## (110) surface of NiAl with 1.1 terrace Cl per nm², etch step *Ni + *Cl → NiCl(g) (the Ni is an adatom, and takes Cl from the terrace), 0.92 nm² supercell
RPBE//r2SCAN+rVV10 results
remark: not checked against measurements; the open-shell product is less sure
energy change on desorption of the gaseous product: 2.75 eV

## OH-terminated a-Al<sub>2</sub>O<sub>3</sub>, 7.2 OH/nm², etch step *Al + *OH + HBr(g) → *Al-Br + H2O(g) (HBr turning OH into H2O), 1.11 nm² supercell
rev-vdW-DF2//r2SCAN+rVV10 results
remark: not checked against measurements; a better way to the gas may need less; one patch of a glass that a learned potential made; other bonds change too; the surface is metastable, as it has a lower form
energy change on desorption of the gaseous product: 0.47 eV

## Si(111) with one H on each top Si atom, etch step (*Si)GeBr3 + Br(g) → *Si• + GeBr4(g) (Br• breaking the last Ge-Si back bond, from the Ge side), 1.15 nm² supercell
r2SCAN+rVV10 results
remark: not checked against measurements
energy change on desorption of the gaseous product: 0.37 eV

## F-covered Mo(110) (8.0 F atoms per nm² on the terrace), etch step *MoF4 + *F → MoF5(g) (the Mo is an adatom, and takes F from the terrace), 1.12 nm² supercell
rev-vdW-DF2//r2SCAN+rVV10 results
remark: not checked against measurements; the open-shell product is less sure
ΔE<sub>des</sub> of the volatile product from its most stable adsorbed configuration located: 3.45 eV

## OH-terminated a-SiO<sub>2</sub>, 4.1 OH/nm², etch step (*O)SiF3 + HF(g) → *OH + SiF4(g) (HF breaking the last Si-O back bond; once the site has reacted with 2 HF), initial Si site coordination: 3 F at 1.56/1.57/1.57 Å + 1 O at 1.60 Å, A<sub>cell</sub> = 1.45 nm²
RPBE//r2SCAN+rVV10 results
remark: not checked against measurements; a better way to the gas may need less; one patch of a glass that a learned potential made; one site of one small amorphous model; the surface is metastable, as it has a lower form
energy change on desorption of the gaseous product: -0.04 eV

## otherwise clean Ge(001)-2×1, with one C atom as the first atom's partner in its dimer, reaction H* + H* → H2(g) (recombinative desorption) at neighbouring atoms of two dimers in one row (Ge-H and Ge-H), 2.56 nm² cell
rev-vdW-DF2//r2SCAN+rVV10 results
remark: not checked against measurements; a structure isn't fully relaxed; includes a rearrangement after desorption; its electronic state is in doubt
ΔE<sub>des</sub> of the gaseous product: -0.53 eV

## amorphous Si<sub>3</sub>N<sub>4</sub> surface terminated with 4.3 NH<sub>2</sub> and 4.3 NH per nm², etch step (*N)3SiF + HF(g) + NH3(g) → (*N)2SiF2 + *NH + NH3(g) (HF breaking the Si-N back bond, with NH3 as the proton's relay), at the silicon atom that originally has one 1.60 Å Si-F bond and 1.73, 1.76 and 1.78 Å Si-N bonds, losing the 1.73 Å bond, 1.16 nm² per cell
r2SCAN+rVV10 results
remark: not checked against measurements; a better way to the gas may need less; its edge-sharing tetrahedra may be unusually reactive; one patch of a glass that a learned potential made; one site of one small amorphous model; other bonds change too; the surface is metastable, as it has a lower form
E<sub>des</sub> of the gaseous product: 0.47 eV

## (2×1) phase of Cl-covered Si(001), reaction Ge2H6(g) + Cl* → GeH3* + GeH3Cl(g) (exchange with a surface group; the two bonds swap partners) at a surface Ge atom next to Si, 2.36 nm² supercell
ωB97M-V//r2SCAN+rVV10 results
remark: not checked against measurements; includes a rearrangement after desorption
ΔE<sub>des</sub> of the gaseous product: 0.10 eV